When the (110) Cd2OTe surface in #122 (film thickness 6.1 Å) is calculated with r²SCAN+rVV10, the theoretical minimum direct band gap is 1.245 eV. We ran DFT (r2SCAN) on the (010) surface of Ba3Mg2As4 in C2/m (4.5 Å film) and found that its surface energy per unit area is 0.71 J m⁻². We ran DFT-PBEsol on the (110) surface of PdAu8 in I4/mmm (12.2 Å film) and found that its surface energy per unit area is 1.20 J m⁻². When a neutral interstitial N atom in AgIn2 in #225 (In-rich environment, 24 atoms per supercell) is calculated with optB88-vdW (remark: doubtful), the formation energy is 1.71 eV.